Computed values

(0001) surface of graphite, one impact of a neutral 5 eV Ar atom, incident at 45° from the normal, on a line that passes 1.26 Å from C at the top and 0.43 Å from C at the top, slab at 0 K, depths below the host's highest atom, negative above it
functional: r2SCAN molecular dynamics
remark: one trajectory, not a mean
projectile depth position (t = 98.8 fs): -2.51 Å
projectile depth position (t = 117 fs): -2.85 Å
projectile depth position (t = 135.2 fs): -3.19 Å
projectile depth position (t = 153.3 fs): -3.54 Å

bare (111) face of Pt, one impact of a neutral 14.3 eV Xe atom, incident at 45° from the normal, on a line that passes 1.59 Å from Pt at the top and 1.69 Å from Pt at the top, slab at 0 K, depths below the host's highest atom, negative above it
functional: r2SCAN molecular dynamics
remark: one trajectory, not a mean
projectile depth position (t = 83.9 fs): -1.71 Å
projectile depth position (t = 91.2 fs): -1.62 Å
projectile depth position (t = 130.7 fs): -1.81 Å
projectile depth position (t = 168.8 fs): -2.53 Å
projectile depth position (t = 224.5 fs): -3.71 Å
projectile depth position (t = 261.6 fs): -4.50 Å

bare (110) face of W, one impact of a neutral 25 eV Cl atom, incident along the normal, on a line that passes 0.87 Å from W at the top and 0.84 Å from W 2.1 Å below the top, slab at 0 K, depths below the host's highest atom, negative above it
functional: r2SCAN molecular dynamics
remark: one trajectory, not a mean
projectile depth position (t = 31.5 fs): -1.04 Å
projectile depth position (t = 38.7 fs): -1.31 Å
projectile depth position (t = 45.4 fs): -1.77 Å
projectile depth position (t = 51.7 fs): -2.24 Å
projectile depth position (t = 58.2 fs): -2.71 Å
projectile depth position (t = 64.8 fs): -3.17 Å

clean monoclinic HfO2(-111) surface, one impact of a neutral 35 eV Ar atom, incident along the normal, aimed at a point 0.1 Å from the highest atom, which is O, on a line that passes 0.10 Å from O at the top and 1.82 Å from Hf 0.9 Å below the top, slab at 0 K, depths below the host's highest atom, negative above it
functional: r2SCAN molecular dynamics
remark: one trajectory, not a mean
projectile depth position (t = 57.4 fs): -0.23 Å
projectile depth position (t = 98 fs): -0.50 Å
projectile depth position (t = 137.3 fs): -1.07 Å
projectile depth position (t = 171 fs): -1.66 Å
projectile depth position (t = 205.6 fs): -2.28 Å

F/Si(100)-(2×1) (two F per dimer, one on each atom), one impact of a neutral 25 eV Ar atom, incident along the normal, on a line that passes 1.31 Å from Si 2.5 Å below the top and 0.63 Å from Si 3.9 Å below the top, slab at 0 K, depths below the host's highest atom, negative above it
functional: r2SCAN molecular dynamics
remark: one trajectory, not a mean
projectile depth position (t = 37.4 fs): -0.10 Å
projectile depth position (t = 43.9 fs): 0.55 Å
projectile depth position (t = 54.1 fs): 1.44 Å
projectile depth position (t = 69.5 fs): 2.30 Å
projectile depth position (t = 215.6 fs): 3.98 Å
projectile depth position (t = 377.6 fs): 2.25 Å

bare (111) face of Cu, one impact of a neutral 25 eV Ar atom, incident along the normal, aimed at a point 0.1 Å from the middle of the widest gap between the top atoms, on a line that passes 1.36 Å from Cu at the top and 1.47 Å from Cu at the top, slab at 0 K, depths below the host's highest atom, negative above it
functional: r2SCAN molecular dynamics
remark: one trajectory, not a mean
projectile depth position (t = 1.2 fs): -3.72 Å
projectile depth position (t = 7.1 fs): -3.07 Å
projectile depth position (t = 13 fs): -2.42 Å
projectile depth position (t = 19.1 fs): -1.77 Å
projectile depth position (t = 25.5 fs): -1.13 Å
projectile depth position (t = 30.1 fs): -0.76 Å

bare (0001) face of Ru, one impact of a neutral 15 eV Ar atom, incident along the normal, aimed at a point 0.1 Å from the middle of the widest gap between the top atoms, on a line that passes 1.46 Å from Ru at the top and 1.58 Å from Ru at the top, slab at 0 K, depths below the host's highest atom, negative above it
functional: r2SCAN molecular dynamics
remark: one trajectory, not a mean
projectile depth position (t = 1.3 fs): -3.89 Å
projectile depth position (t = 8.9 fs): -3.24 Å
projectile depth position (t = 16.6 fs): -2.59 Å
projectile depth position (t = 24.4 fs): -1.94 Å
projectile depth position (t = 33.1 fs): -1.30 Å
projectile depth position (t = 39.9 fs): -0.94 Å

rearranged form of amorphous SiO2 with F, one impact of a neutral 25 eV Cl atom, incident along the normal, on a line that passes 0.56 Å from F 1.4 Å below the top and 0.92 Å from Si 2.3 Å below the top, slab at 0 K, depths below the host's highest atom, negative above it
functional: r2SCAN molecular dynamics
remark: the slab is thin for this impact; one trajectory, not a mean; a learned potential made the glass
projectile depth position (t = 39.7 fs): 1.20 Å
projectile depth position (t = 60.7 fs): 1.45 Å
projectile depth position (t = 102.2 fs): 1.78 Å
projectile depth position (t = 140.7 fs): 1.57 Å
projectile depth position (t = 176.7 fs): 1.08 Å
projectile depth position (t = 218.7 fs): 0.86 Å

single-layer MoS2, one impact of a neutral 25 eV H atom, incident along the normal, on a line that passes 1.44 Å from S at the top and 1.89 Å from S at the top, slab at 0 K, depths below the host's highest atom, negative above it
functional: r2SCAN molecular dynamics
remark: one trajectory, not a mean
projectile depth position (t = 0.1 fs): -2.66 Å
projectile depth position (t = 1 fs): -2.03 Å
projectile depth position (t = 1.9 fs): -1.40 Å
projectile depth position (t = 2.9 fs): -0.77 Å
projectile depth position (t = 3.8 fs): -0.14 Å
projectile depth position (t = 4.7 fs): 0.49 Å

bare (110) face of Mo, one impact of a neutral 5 eV F atom, incident along the normal, aimed at a point 0.1 Å from the highest Mo atom, on a line that passes 0.10 Å from Mo at the top and 1.47 Å from Mo 2.1 Å below the top, slab at 0 K, depths below the host's highest atom, negative above it
functional: r2SCAN molecular dynamics
remark: one trajectory, not a mean
projectile depth position (t = 1.1 fs): -3.06 Å
projectile depth position (t = 8.1 fs): -2.43 Å
projectile depth position (t = 14.6 fs): -1.79 Å
projectile depth position (t = 21.1 fs): -1.37 Å
projectile depth position (t = 26.3 fs): -1.60 Å
projectile depth position (t = 34.7 fs): -2.23 Å